{"compound": "tetragonal Ba₃CaAs₂O", "space_group": "No. 123", "system": "in the unit cell of Ba₃CaP₂O", "method": "GGA-PBE", "DOS within ~0.2 eV of E_F [states/eV per atom]": 0.216}
{"compound": "orthorhombic WTiV₂Si₄", "space_group": "No. 25", "system": "(100) in-plane biaxial strain of -2.25%", "method": "PW91", "DOS within ~0.2 eV of E_F [states/eV per atom]": 0.496}
{"compound": "rhombohedral Co₂Ni₂Al₃", "space_group": "No. 166", "system": "(0001) in-plane biaxial strain of +2.4%", "method": "GGA-PBEsol", "DOS within ~0.2 eV of E_F [states/eV per atom]": 1.030}
{"compound": "tetragonal TaRhCo₂", "space_group": "No. 123", "method": "GGA-PBEsol", "DOS within ~0.2 eV of E_F [states/eV per atom]": 0.848, "average Fermi velocity [10⁵ m/s]": 3.108, "unscreened plasma energy averaged over polarisation directions [eV]": 4.643, "ab-plane unscreened plasma frequency [eV]": 4.574, "c-axis Drude plasma frequency [eV]": 4.779, "ρ_0λ averaged over transport directions [10⁻¹⁶ Ω m²]": 9.618}
{"compound": "AgNaO", "space_group": "P4/mmm", "method": "r²SCAN", "remark": "doubtful", "DOS within ~0.2 eV of E_F [states/eV per atom]": 0.028}
{"compound": "Ni4FeRu3", "space_group": "R-3m", "system": "at 2.5 GPa", "method": "LAK", "DOS within ~0.2 eV of E_F [states/eV per atom]": 0.850, "DOS spin polarization near E_F [%]": -2.76, "max. atomic spin moment m_s [μB]": 3.150}
{"compound": "VNI", "system": "nanosheet", "method": "PW91", "DOS within ~0.2 eV of E_F [states/eV per atom]": 1.011}
{"compound": "monoclinic Fe₂CoPtB₄", "space_group": "No. 6", "system": "in the unit cell of Fe₂CoNiB₄", "method": "GGA-PBEsol", "DOS within ~0.2 eV of E_F [states/eV per atom]": 0.484, "DOS spin polarization near E_F [%]": -43.88, "max. atomic spin moment m_s [μB]": 0.837}
{"compound": "tetragonal Co₆PdGaN₂", "space_group": "No. 123", "system": "+4.5% shear deformation between [110] and [001]", "method": "GGA-PBEsol", "DOS within ~0.2 eV of E_F [states/eV per atom]": 1.110, "DOS spin polarization near E_F [%]": -51.50, "max. atomic spin moment m_s [μB]": 1.389, "total energy per atom referenced to zero strain [meV atom⁻¹]": 5.006, "σ_shear [GPa]": 3.410}
{"compound": "cubic Gd₂RuMnO₆", "space_group": "No. 225", "system": "in the unit cell of La₂RuMnO₆", "method": "LDA", "remark": "doubtful", "DOS within ~0.2 eV of E_F [states/eV per atom]": 0.728, "DOS spin polarization near E_F [%]": -58.40}
{"compound": "tetragonal YScAs₂", "space_group": "No. 123", "method": "LDA", "DOS within ~0.2 eV of E_F [states/eV per atom]": 0.120, "G_H [GPa]": 58.56, "aggregate Young's modulus Y (VRH) [GPa]": 144.9, "elastic stiffness constant C11 [GPa]": 166.1, "elastic stiffness constant C12 [GPa]": 81.84, "elastic stiffness constant C13 [GPa]": 27.54}
{"compound": "cubic In₄Sb₃N", "space_group": "No. 215", "method": "LAK", "DOS within ~0.2 eV of E_F [states/eV per atom]": 0.281}
{"compound": "rhombohedral GaBAsSb", "space_group": "No. 160", "system": "at 7.5 GPa", "method": "LDA", "DOS within ~0.2 eV of E_F [states/eV per atom]": 0.344, "average Fermi velocity [10⁵ m/s]": 9.357}
{"compound": "rock-salt VC", "space_group": "No. 225", "method": "GGA-PBEsol", "DOS within ~0.2 eV of E_F [states/eV per atom]": 0.553, "average Fermi velocity [10⁵ m/s]": 4.748}
{"compound": "rhombohedral CaTiNP", "space_group": "No. 160", "method": "GGA-PBE", "DOS within ~0.2 eV of E_F [states/eV per atom]": 0.247, "average Fermi velocity [10⁵ m/s]": 5.033}
{"compound": "Hf2Ag", "space_group": "I4/mmm", "method": "PBE+SOC", "DOS within ~0.2 eV of E_F [states/eV per atom]": 0.425, "average Fermi velocity [10⁵ m/s]": 4.524}
{"compound": "NbMo2CN2", "space_group": "P-6m2", "system": "-1% biaxial strain in the (11-20) plane", "method": "GGA-PBEsol", "DOS within ~0.2 eV of E_F [states/eV per atom]": 0.279, "total energy per atom referenced to zero strain [meV atom⁻¹]": 5.746, "half-trace of the in-plane stress tensor (compression negative) [GPa]": -8.763}
{"compound": "orthorhombic PtSi", "space_group": "Pnma", "system": "-1% uniaxial strain along [100]", "method": "GGA-PBEsol", "DOS within ~0.2 eV of E_F [states/eV per atom]": 0.230, "total energy per atom referenced to zero strain [meV atom⁻¹]": 1.109, "σ_uniaxial (tensile > 0) [GPa]": -2.148}
{"compound": "AgNiCu2Al4", "space_group": "Pmmm", "method": "GGA-PBEsol", "DOS within ~0.2 eV of E_F [states/eV per atom]": 0.225}
{"compound": "hexagonal CaPd₅", "space_group": "No. 191", "system": "+1.6% (0001) biaxial strain, out-of-plane dimension fixed", "method": "r²SCAN", "DOS within ~0.2 eV of E_F [states/eV per atom]": 0.864, "total energy per atom referenced to zero strain [meV atom⁻¹]": 7.529, "half-trace of the in-plane stress tensor (compression negative) [GPa]": 4.005}
{"compound": "Fe3TeO6", "space_group": "R3", "method": "GGA-PBEsol", "DOS within ~0.2 eV of E_F [states/eV per atom]": 0.700, "DOS spin polarization near E_F [%]": -48.16, "max. atomic spin moment m_s [μB]": 3.592}
{"compound": "rhombohedral Ta₄VC₅", "space_group": "No. 166", "system": "(0001) in-plane biaxial strain of +2%", "method": "GGA-PBE", "DOS within ~0.2 eV of E_F [states/eV per atom]": 0.398, "total energy per atom referenced to zero strain [meV atom⁻¹]": 14.92, "half-trace of the in-plane stress tensor (compression negative) [GPa]": 10.79}
{"compound": "tetragonal TiNbO₄", "space_group": "No. 115", "method": "GGA-PBE", "DOS within ~0.2 eV of E_F [states/eV per atom]": 0.688, "DOS spin polarization near E_F [%]": 88.55, "max. atomic spin moment m_s [μB]": 0.372}
{"compound": "hcp Cu", "space_group": "No. 194", "system": "(10-10) in-plane biaxial strain of +0.75%", "method": "LAK", "DOS within ~0.2 eV of E_F [states/eV per atom]": 0.307, "average Fermi velocity [10⁵ m/s]": 10.19}